Computed values

Task: estimate the r2SCAN result for the (102) surface of PbYO (P4/nmm).
Answer: work function Φ 3.5 eV

Task: estimate the r2SCAN result for Ca6HgI12 (R-3, no. 148).
Answer: largest principal effective mass of holes 31.51 m_e, VB1–VB2 splitting at the VBM 0.34 eV, minimum VB1–VB2 splitting over states near the VBM 0.23 eV and abs(E_v↑ − E_v↓) 0.00 eV

Q: What does r2SCAN give for Co2Ga4O9 (C2/m, no. 12)?
A: The formation energy from the elements is -1.8 eV atom⁻¹.

Task: estimate the r2SCAN result for ZnBePN3 (Cc, no. 9).
Answer: volume 9 A^3/atom

Task: estimate the r²SCAN+rVV10 result for SrBe2P2 (P-3m1, no. 164).
Answer: volume 17 A^3/atom

Task: estimate the r2SCAN result for Mg2Ti3O8 (P4332, no. 212).
Answer: net spin moment 0.0 μB/atom

Task: estimate the r²SCAN+D4 result for YbGe2As2 (R-3m).
Answer: E_exf per unit area 40.7 meV/Å^2 and exfoliation energy without dispersion correction 28.1 meV/Å^2

Task: estimate the r2SCAN result for the (010) Hf3ZnO surface (Cmcm, no. 63).
Answer: work function Φ 3.6 eV